First-principles data

1. baddeleyite-type hafnia, Ca-Ta pair (Ca_Hf–Ta_Hf), charge 0, spin 1/2, about C1 symmetry, nucleus: Hf with 7 O at 2.03 to 2.23 Å, 3.2 Å from the atom with the most spin: HSE (remark: this charge is never the stable one; the isotropic part lacks core polarization) ¹⁷⁷Hf HFC principal value Aii (lowest in magnitude) -5.80 MHz, principal component of A(¹⁷⁷Hf) with the second-largest magnitude -5.84 MHz, ¹⁷⁷Hf principal hyperfine coupling constant (largest in magnitude) -6.57 MHz
2. Os2Al3 (I4/mmm), isolated 0.36 nm thick (101) slab, 6 atomic planes thick, aluminum outermost on each side, initially 0.59 Å from the aluminum plane beneath, conduction along [1-1-1] at 300 K: r²SCAN (remark: not checked against measurements) Sharvin conductance per unit width 1.27 G₀/nm, ballistic conductance per unit cross-sectional area 0.269 ×10¹⁵ S/m², bulk-normalized ballistic conductance per area 0.898, conductivity normalised by its bulk value at the same constant τ 0.501
3. amorphous In-Ga-Zn oxide (In:Ga:Zn = 1:1:2), O atom (bonded to 2 In and 2 Ga; 3.94 Å from the defect) at an O vacancy with one H 2.1 Å away (charge -1; as H on metal; the missing O was bonded to 1 Ga and 3 Zn; the metals nearest to the vacant site are Ga at 1.5 Å, Zn at 1.7 Å, Zn at 1.8 Å, Zn at 2.0 Å and Zn at 3.3 Å): LAK on r²SCAN geometries (remark: such values missed their lab check; a learned potential made the glass; it may ionize in a larger cell; metals trap two of the electrons, and in HSE06 such forms are almost never as stable as charge +1; the sign means little, as η is near 1) ¹⁷O QCC (C_Q) 2.79 MHz
4. monoclinic ZrO2, space group P21/c, doped with thulium (12.5% of cation sites) and containing 3.12% compensating oxygen vacancies, cell and ions relaxed to zero stress, single Zr28Tm4O62 SQS cell: GGA-PBEsol (remark: not checked against measurements) ΔE relative to the polar Pca2_1 phase -34.8 meV per formula unit
5. a-InGaZnO4 (cooling rate 3 K/ps), Ga atom (bonded to 4 O; 3.22 Å from the defect) at an O vacancy with one H 2.3 Å away (charge -1; as H on metal; the missing O was bonded to 2 In and 1 Ga; the metals nearest to the vacant site are Ga at 1.4 Å, In at 1.8 Å, In at 2.2 Å, Ga at 3.3 Å and Zn at 3.5 Å): r²SCAN (remark: not checked against measurements; a learned potential made the glass; metals trap two of the electrons, and in HSE06 such forms are almost never as stable as charge +1; without the cell's charged background, about 0.2 eV higher per unit of positive charge; with the core hole its sign may differ) initial-state contribution to the Ga 1s binding energy shift from the average over Ga atoms in the defect-free film -0.04 eV, initial-state Ga 1s core-level binding energy shift relative to the same atom in the defect-free structure -0.10 eV
6. otherwise H-covered Si(110), band of the Si-H stretch of SiH bonded to Ge and two Si (one mode per cell) beside the reacting site before the step GeH4(g) → GeH3* + H* (at two bonded surface atoms (bare Ge and bare Ge)), 1.3 nm² cell: rev-vdW-DF2 harmonic vibrational wavenumber ν̃ 2049 1/cm
7. 4-atom ruthenium cluster adsorbed on θ-TaN(0001) whose next N sites are all filled by NH: GGA-PBEsol (remark: an idealized termination; the same calculation in r2SCAN+rVV10 missed its lab check; reactions weren't searched for, so a lower one may exist) energy of the surface-bond-breaking configuration relative to the lowest-energy intact configuration -2.73 eV
8. Si3≡Si• dangling bond near the Al2O3/Si(001) interface, 0.5 Å into the Si from interface 2, the lower (001) face of Si against Al2O3, total charge 0, reaction: Si• + H2 → Si-H + H: RPBE (remark: one path at one site in one model; the same calculation in HSE06 missed its lab check) reaction energy for infinitely separated reactants and products 1.25 eV